crystal & symmetry & method & remark & heat of formation [eV per atom] & lab value \\
\hline
Mg2HgTe3 & Cc, monoclinic & DFT (LDA) & doubtful: it includes the strain energy of another functional's geometry & -0.6 & - \\
Al3NPAs & P3m1, trigonal & DFT-PBEsol & - & -0.5 & - \\
SrInAs & P3m1 & DFT-PBEsol & - & -0.7 & - \\
ordered Hf0.5Ti0.5Sn & P4/mmm, tetragonal & DFT (LDA) & - & -0.3 & - \\
ordered Sn0.5Si3.5Ge3C & Imm2, orthorhombic & DFT (LDA) & doubtful: it includes the strain energy of another functional's geometry & 0.3 & - \\
LaNbO4 & P2/c, monoclinic & r2SCAN+D3(BJ) & doubtful: it includes the strain energy of another functional's geometry & -3.4 & - \\
Ba4Au2CuAgAs4 & Imm2, orthorhombic & optB86b-vdW & doubtful: it includes the strain energy of another functional's geometry & -0.9 & - \\
Co2NiIn2 & R3m, rhombohedral & optPBE-vdW & doubtful: it relaxed to a cell whose proportions differ from the given one's by over 8% & 0.2 & - \\
MgO & P4_2/mnm, tetragonal & DFT (r2SCAN) & - & -2.8 & MgO (NaCl type, Fm-3m): formation enthalpy = -601.7 kJ/mol (298 K) \\
Si3Se4 & C2/m, monoclinic & AM05 & doubtful: it includes the strain energy of another functional's geometry & -0.2 & - \\
Cs3AuO & Pm-3m, cubic & DFT (LDA) & - & -0.7 & - \\
In5GaAs2Sb4 & C2, monoclinic & AM05 & doubtful: it includes the strain energy of another functional's geometry & -0.1 & - \\
CaAs2S3O & Cm, monoclinic & SevenNet-l3i5 (machine-learned potential) & - & -0.9 & - \\
NbGaN2 & P3m1, trigonal & PET-MAD-S 1.6 (machine-learned potential) & - & -0.6 & - \\
HgZnTe2 & R3m & DFT (r2SCAN) & - & -0.4 & - \\
Cr2Rh & Fd-3m, cubic & SevenNet-l3i5 (machine-learned potential) & - & -0.2 & - \\